First-principles data

Q: What does r²SCAN+rVV10 give for BiZn<sub>2</sub>VO<sub>6</sub> (Pnma, no. 62)?
A: The bulk modulus K is 103 GPa.

Task: estimate the r²SCANh result for orthorhombic LiHgPO4 (Pnma, no. 62).
Answer: calculated E<sub>gap</sub> 3.06 eV

Q: What does Boltzmann equation in r²SCAN give for strontium zirconium trioxide (SrZrO<sub>3</sub>) (Pnma, no. 62)?
A: The off-diagonal share of the lattice thermal conductivity at 300 K from r2SCAN Boltzmann transport is 15.31 %, the max/min LTC anisotropy at 300 K (DFT-r2SCAN + BTE) is 1.06, the r2SCAN phonon thermal conductivity κ<sub>ph</sub> in the direction of poorest heat conduction at 300 K is 3.70 W/m·K, the average frequency-normalised phonon linewidth at 300 K (Boltzmann transport, r2SCAN) is 3.16 % and the orientation-averaged phonon thermal conductivity at 300 K from r²SCAN Boltzmann transport calculations is 3.81 W/m·K.
In the lab, it shows a thermal conductivity of 0.0226 W/(cm K) (ceramic, 298.2 K, 88% dense).

Task: estimate the r²SCAN, with a core hole result for layered lithium niobite.
Answer: average O 1s binding energy (core-hole method) 530.98 eV and site-to-site spread in O 1s binding energy (max − min) 0.00 eV

Task: estimate the r²SCAN+rVV10 result for Li<sub>2</sub>Cr<sub>2</sub>(PO<sub>4</sub>)<sub>3</sub> (P-1, no. 2) (remark: the magnetic order is undecided).
Answer: maximum local moment m<sub>max</sub> 2.21 μB, saturation magnetization 0.27 T and energy of the lowest non-ferromagnetic order relative to the ferromagnetic state 4 meV per magnetic atom

Q: What does HSE06+D3 give for Al<sub>2</sub>SiTe (I-42d, no. 122)?
A: The heat of formation is -0.13 eV atom⁻¹.

Q: What does r²SCAN give for Cs<sub>4</sub>BaI<sub>5</sub> (I4/m, no. 87)?
A: The √⟨v_F²⟩ is 3.43 10⁵ m/s, the plasma energy along the a direction is 1.54 eV, the ħω_p,b is 1.54 eV and the Drude plasma frequency for E ∥ c is 2.04 eV.

Q: What does HSE give for Cd4BeTe5 (I-4)?
A: The calculated E<sub>gap</sub> is 1.92 eV.